According to HSE06, a BaThSb2(11-20) slab (R-3m) (9.2 Å film) (remark: doubtful: it includes the strain energy of another functional's geometry) has a surface energy of 0.79 J/m².

At the HSE06 level, a CsInBr3(110) slab (Fm-3m) (12.1 Å film) shows a surface energy of 0.10 J/m².

At the r2SCAN level, a Ti2ZnO(001) slab (Cmcm) (10.3 Å film) shows a surface energy of 1.52 J/m².

At the SevenNet-0 (machine-learned potential) level, a HgZnO2(10-10) slab (R-3m) (5.5 Å film) shows a surface energy of 0.37 J/m².

At the BLYP level, a TiIr2Ga(100) slab (I4/mmm) (6.1 Å film) (remark: doubtful: it includes the strain energy of another functional's geometry) shows a surface energy of 1.55 J/m².

At the PBEsol level, a Pd3AuSn2Sb6(0001) slab (R-3) (7.5 Å film) shows a surface energy of 1.00 J/m².

At the HSE06 level, a RbNa2TaSe4(100) slab (I-42m) (11.3 Å film) shows a surface energy of 0.19 J/m².

According to r2SCAN, the (10-10) surface of Sc2Co3Ga (P63/mmc) (12.9 Å film) has a surface energy of 1.91 J/m².

At the PET-OMat-S (machine-learned potential) level, a SrAgCrTe3(010) slab (P21/m) (4.2 Å film) shows a surface energy of 0.27 J/m².

At the r2SCAN level, a Nb2WMo(110) slab (P4/mmm) (9.0 Å film) shows a surface energy of 2.81 J/m².

At the r2SCAN level, a Tb2Pd2In(100) slab (P4/mbm) (3.8 Å film) (remark: doubtful: the cell isn't fully relaxed) shows a surface energy of 1.22 J/m².

At the r2SCAN level, the (100) surface of TlSe-type InGaSe2 (I4/mcm) (8.1 Å film) shows a surface energy of 0.13 J/m².

According to r2SCAN, a Cd5S3Te2(100) slab (Imm2) (8.6 Å film) has a surface energy of 0.32 J/m².

According to r2SCAN, a Ta5Pt(100) slab (Cmmm) (10.0 Å film) has a surface energy of 3.01 J/m².

At the HSE06 level, a Ba4LaO5(100) slab (I4) (8.5 Å film) (remark: doubtful: it includes the strain energy of another functional's geometry) shows a surface energy of 0.32 J/m².

According to r2SCAN, a V3Ni2(101) slab (I4/mmm) (9.9 Å film) has a surface energy of 3.06 J/m².

According to PBEsol, the (11-20) surface of RaSnF6 (R-3) (7.6 Å film) has a surface energy of 0.20 J/m².

At the optB88-vdW level, the (100) surface of Li3NbO4 (I4/mmm) (8.2 Å film) (remark: doubtful: it includes the strain energy of another functional's geometry) shows a surface energy of 0.62 J/m².

At the PBEsol level, a CdZn3Se2Te2(11-20) slab (P3m1) (10.5 Å film) shows a surface energy of 0.19 J/m².

According to HSE06, a Cu2ZnSiSSe3(010) slab (Cm) (3.8 Å film) has a surface energy of 0.39 J/m².

According to HSE06, an YHfNi(101) slab (P4/nmm) (14.6 Å film) (remark: doubtful: it includes the strain energy of another functional's geometry) has a surface energy of 1.66 J/m².

At the r2SCAN+SOC level, the (100) surface of BaPdSiGe2 (I4mm) (6.8 Å film) (remark: doubtful: it includes the strain energy of another functional's geometry) shows a surface energy of 0.78 J/m².

According to HSE12s, the (110) surface of CaMgYZn (P4mm) (12.6 Å film) (remark: doubtful: it includes the strain energy of another functional's geometry) has a surface energy of 0.81 J/m².

At the PBEsol level, a FePd2Ni6(001) slab (C2/m) (10.8 Å film) shows a surface energy of 2.12 J/m².

According to PBEsol, a cubic dizirconium carbide(001) slab (7.0 Å film) has a surface energy of 1.94 J/m².

According to SevenNet-l3i5 (machine-learned potential), a Mg4MnPd5(110) slab (P4/mmm) (8.5 Å film) (remark: not the ground state) has a surface energy of 1.06 J/m².

According to SG4, a HfTi2AlN(110) slab (Cmcm) (6.0 Å film) (remark: doubtful: it includes the strain energy of another functional's geometry) has a surface energy of 2.56 J/m².

At the PBEsol level, the (010) surface of AgGeSiP3 (Cm) (7.5 Å film) shows a surface energy of 0.69 J/m².

According to GAM, a NaLiTe(010) slab (Pnma) (9.1 Å film) has a surface energy of 0.31 J/m².

At the r2SCAN level, a MgB2C2(001) slab (Pnnm) (6.9 Å film) shows a surface energy of 2.70 J/m².

At the HSE06 level, an In3NP2(100) slab (Imm2) (7.9 Å film) (remark: doubtful: it includes the strain energy of another functional's geometry) shows a surface energy of 0.68 J/m².

According to MACE-MPA-0 (machine-learned potential), the (10-10) surface of Zr3Ir2PdAl3 (P-62m) (12.3 Å film) has a surface energy of 1.88 J/m².